First-principles data

TPSS run on cubic perovskite F3MnTl, +2.25% [001] uniaxial strain finished: mean electron mass = 0.48 m_e
DFT (PBE) run on InN4ScY2 in #160 finished: mean electron mass = 0.38 m_e
AM05 run on O5SnW in #9 (remark: doubtful) finished: mean electron mass = 1.40 m_e
PW91 run on GeS, atomically thin sheet finished: mean electron mass = 0.41 m_e
rVV10 run on WMoSe2Te2 in P-6m2, +2.25% uniaxial strain along [1-100], other dimensions held finished: mean electron mass = 0.49 m_e
SCAN run on ScCu2AlO4 in P-3m1 (remark: doubtful) finished: mean electron mass = 0.65 m_e
DFT (LDA) run on La3O12Sc4Y in #229 finished: mean electron mass = 0.62 m_e
RPBE run on BaO6PbZr2 in #25 finished: mean electron mass = 0.70 m_e
DFT (PBEsol) run on Al4GaIn3O12 in #146, 10 GPa finished: mean electron mass = 0.32 m_e
GFN1-xTB (tight binding) run on AsB6N5 in #155 finished: mean electron mass = 1.01 m_e
r2SCAN+D3(BJ) run on Cl2Ga2O5Sr3 in #139, in the unit cell of Ca3Ga2O5Cl2 finished: mean electron mass = 0.48 m_e
DFT (PBEsol) run on IrPS in #31 finished: mean electron mass = 0.44 m_e
DFT (LDA) run on In5GaP6 in Pm finished: mean electron mass = 0.06 m_e
DFT (PBE) run on O6Pb2SnZr in #160, (0001) biaxial strain, ε = -0.8% finished: mean electron mass = 0.34 m_e
DFT (PBEsol) run on rhombohedral AlBiO3 in #161, (0001) biaxial strain, ε = -0.75% finished: mean electron mass = 0.39 m_e
DFT (PBEsol) run on S9SeSn5, atomically thin sheet, +3% equibiaxial in-plane strain (remark: doubtful) finished: mean electron mass = 0.39 m_e
RPBE run on Ge3HfO9Ti2 in #99 finished: mean electron mass = 1.26 m_e
DFT (PBE) run on Bi2GaInO6 in #187, 1.5 GPa finished: mean electron mass = 0.39 m_e
PW91 run on MgO4Zn3 in #8, (001) biaxial strain, ε = +1.5% finished: mean electron mass = 0.20 m_e
WC run on O8SnZn6 in #225 finished: mean electron mass = 0.21 m_e
DFT (LDA) run on Sc2InN3 in P-3m1, +2% uniaxial strain along [0001] finished: mean electron mass = 0.50 m_e
DFT (PBEsol) run on cubic Br3CsGe finished: mean electron mass = 0.07 m_e
DFT (PBEsol) run on Ga5AlP2As4 in R3 finished: mean electron mass = 0.10 m_e
DFT (PBE) run on Cs2PdC2 in P-3m1 finished: mean electron mass = 0.45 m_e